IrRu3O8 (space group R-3, No. 148) | r2SCAN | volume: 9.6 A^3/atom
AgCuGa2TeSe3 (space group P1, No. 1) | SevenNet-0 (machine-learned potential) | volume: 25.6 A^3/atom
Cs2WClBr5 (space group I4mm, No. 107) | SCAN+rVV10 | D(E) averaged from about 0.4 eV below to about 0.4 eV above E_F: 0.853 states/eV per atom
ZrW2O8 (space group P-3m1) | HSE06+D3 | density: 5.262 g/cm^3 | mean distance to the closest neighbouring atom: 1.792 Å | a-axis length: 5.882 Å | cell length c: 6.182 Å | mean interatomic distance between tungsten and its 4 nearest neighbouring atoms: 1.775 Å [expt.: ZrW2O8 (P213): density = 5.08 g/cm³]
(110)-oriented SrCaSi surface (space group F-43m, No. 216), 5.2 Å film | PBEsol | calculated band gap E_g: 0.36 eV
(010)-oriented B5P2AsSb2 surface (space group Imm2, No. 44), 3.4 Å film | HSE06 | conduction band minimum below the vacuum level: 3.85 eV
CrFe2GaC (space group P4/mmm, No. 123), Fe_Cr (q = 0) defect, 30-atom cell | HSE06 | D(E) averaged from about 0.4 eV below to about 0.4 eV above E_F: 0.326 states/eV per atom | degree of spin polarisation around E_F: -15.08 % | total spin magnetic moment of the cell: 45.21 μ_B | largest atomic spin magnetic moment: 2.603 μ_B
Ta2Rh2In, (001) thin film, about 8 Å thick (on the ordered crystal's own axes), with Nb for the outermost Ta | r2SCAN | calculated band gap E_g: 0.00 eV
Sc2TaNbPd12 (space group I4/mmm) | SevenNet-0 (machine-learned potential) | volume: 15.8 A^3/atom
InGaSe2 (space group Pmm2) | r²SCAN+D3(BJ) | a-axis length: 3.885 Å | unit-cell edge length b: 16.53 Å | cell length c: 6.779 Å
SrPb3Ti4O12 (space group Amm2), Al substituting for Pb (site 1 of 3), 1 in 6 | PBEsol (remark: doubtful: the moment doesn't fit the electron count, so bands are partly filled on this k-mesh) | total spin magnetic moment of the cell: 0.778 μ_B | largest atomic spin magnetic moment: 0.138 μ_B
(11-20)-oriented KIrSe2 surface (space group R-3m, No. 166), 5.8 Å film | r²SCAN+SOC | calculated band gap E_g: 0.00 eV